Calculated properties

BaSrRhNiO6 (F-43m, No. 216) by DFT-HSE06 (remark: without LO-TO splitting) => highest optical phonon frequency at Γ 729 cm-1
ordered Hf0.75Ti0.25C (Pmmm, No. 47) by DFT-PBEsol (remark: without LO-TO splitting) => highest optical phonon frequency at Γ 710 cm-1
Mn3V2O8 (P-1) by CHGNet 0.3.0 (machine-learned potential) (remark: without LO-TO splitting) => highest optical phonon frequency at Γ 749 cm-1
ordered Cd0.5Zn0.5S (R3m, No. 160), ε_[0001] = -0.8%, uniaxial by DFT-PBEsol (remark: without LO-TO splitting) => highest optical phonon frequency at Γ 328 cm-1